First-principles data

formula  symmetry  case  functional  remark  result
Si(OH)(OtBu)3 adsorbed on bare Cu(111)  -  coverage 0.67 per nm², intact  r2SCAN+rVV10  -  slab deformation energy 0.03 eV; E_def(adsorbate) 0.17 eV; interaction energy (E_int) of the distorted fragments, adsorbate and surface -1.50 eV; adsorption energy contribution from nonlocal vdW correlation -0.88 eV
Mg_3/α-Al2O3(0001) (clean surface)  -  unreacted with the surface  r2SCAN+rVV10  this method missed its lab check  energy of the heaped or upright form less the flat-lying form 1.09 eV
(2×1)-reconstructed Si(100) surface with each dimer atom capped by a single F  -  etch step (*Si)2CF2 + HF(g) → (*Si)CHF2 + *SiF (HF breaking the C-Si back bond; once the site has reacted with 1 F2; C in place of the reacting Si atom), 1.18 nm² cell  HSE06-D3(BJ)//r2SCAN+rVV10  r2SCAN+rVV10 missed its lab check on barriers  reaction barrier measured from the adsorbed initial state 2.19 eV; transition-state energy minus the sum of the isolated reactant energies 1.97 eV; activation energy of the reverse reaction 3.08 eV; overall energy barrier (largest rise from any state to a later one) 2.19 eV
gas-phase reaction VO(OH)3 → VO(OH)2 + OH  -  -  PBE0-D3(BJ)  -  d(V-O) to the leaving ligand in the reactant 1.764 angstrom; total bond order to the leaving ligand (Wiberg-Mayer analysis) 0.95; relaxed force constant of the cleaved bond, before cleavage 410 N/m; QTAIM charge of the leaving ligand in the reactant -0.51 e; electronic dissociation energy to unrelaxed fragments 422 kJ/mol
an O vacancy with added F near the interface of amorphous HfO2 on amorphous InGaZnO4  -  0.8 Å into the amorphous InGaZnO4 from interface 1  HSE  one site in one model; a nearby site is lower; a lower state of another sort isn't counted; includes a wider rearrangement of the stack; a lower structure may be missing; not checked against measurements  binding energy versus interstitial F 5.0 Å into amorphous InGaZnO4, positive if bound, p-type limit with EF at the a-InGaZnO4 VBM 0.54 eV; F dissociation energy to interstitial F 5.0 Å into a-InGaZnO4, EF at mid-gap of a-InGaZnO4 0.54 eV; binding energy (positive if bound) relative to interstitial F 5.0 Å into the amorphous InGaZnO4, Fermi level at the CBM of amorphous InGaZnO4 0.54 eV
breakup of surface-bound CH3C(C)CHC(C)CH3 into adsorbed CH3C(C)CH and CH3CC fragments on the (0001) face of ruthenium already carrying 2.0 CN per square nanometer  -  1.02 nm² cell  harmonic transition-state theory on optB88-vdW//rev-vdW-DF2  the same calculation in rev-vdW-DF2 missed its lab check on clean surfaces' barriers  decadic logarithm of the forward rate coefficient in s⁻¹ at 200 °C -2.2; decadic logarithm of the forward rate coefficient in s⁻¹ at 300 °C 0.5; decadic logarithm of the forward rate coefficient in s⁻¹ at 400 °C 2.5; common logarithm of the rate constant of the back reaction in s⁻¹ per site, at 300 °C and unit coverages 3.9
Rh(Me-amd) adsorbed on Rh(111)  -  Me-amd: N,N'-dimethylacetamidinate  r2SCAN+rVV10//rev-vdW-DF2  the same calculation in rev-vdW-DF2 missed its lab check; the slab's lower magnetic state isn't used  formation energy (reference phases: Rh(s), CH4(g), NH3(g), H2(g)) 4.84 eV
O vacancy with added NH near the a-Al2O3/a-InGaZnO4 interface  -  0.7 Å into the amorphous InGaZnO4 from interface 2  HSE  one site in one model; a lower structure may be missing; the passivant doesn't stay bonded at the defect; includes a wider rearrangement of the stack; an unsure charge correction; not checked against measurements  NH binding energy referenced to the free radical (EF at the valence band edge EV of amorphous InGaZnO4, positive if favorable) 3.66 eV
hydrogenated amorphous silicon carbonitride (SiCN:H) with 39% H (modelled as Si36N22C28H54)  -  reaction Si-CH3 + HCl → Si-Cl + CH4 of one molecule with one Si-CH3 bond, at one 1.87 Å bond picked as typical, with the attacked Si bonded to 4 C, and the leaving C to 3 H and 1 Si at angles of 111°, 111° and 112° to the bond  rev-vdW-DF2 on r2SCAN+rVV10 geometries  the same calculation in r2SCAN+rVV10 missed its lab check on reaction energies; the glass is a bond-switching model  net reaction energy (zero at infinitely separated molecule and glass, byproduct evolved as free gas, exothermic negative) -1.27 eV
isolated slab with 8 metal-atom layers built from bulk P21/c HfO2 in the (011) orientation  -  with 1 HF taken up on each face per 37 Å² cell  r2SCAN+rVV10  not checked against measurements  cation interlayer distance d_1,2, counted from the surface and averaged over the two sides of the slab 1.400 angstrom; cation interlayer distance d_2,3, counted from the surface and averaged over the two sides of the slab 2.200 angstrom; cation interlayer distance d_3,4, counted from the surface and averaged over the two sides of the slab 1.503 angstrom; cation interlayer distance d_4,5, counted from the surface and averaged over the two sides of the slab 2.160 angstrom
AlH3F* → AlH3* + F* on the Al-terminated Al3Ti(110) surface  -  -  harmonic transition-state theory on rev-vdW-DF2  this method missed its lab check on barriers  decadic logarithm of the forward rate coefficient in s⁻¹ at 200 °C 8.3; decadic logarithm of the forward rate coefficient in s⁻¹ at 300 °C 9.1; decadic logarithm of the forward rate coefficient in s⁻¹ at 400 °C 9.7; common logarithm of the rate constant of the back reaction in s⁻¹ per site, at 300 °C and unit coverages 11.4
iridium monosilicide  Pnma  (100) surface, outer planes as cut: Ir2/Si/Si/Ir2 at depths of 0.0/1.0/1.8/2.8 Å, axes: 5.6 × 3.3 × 6.3 Å  rev-vdW-DF2  not checked against measurements  surface energy (at mid-range chemical potentials) 3.26 J/m²; surface energy (Si-poor limit) 2.97 J/m²; surface energy (Si-rich limit) 3.56 J/m²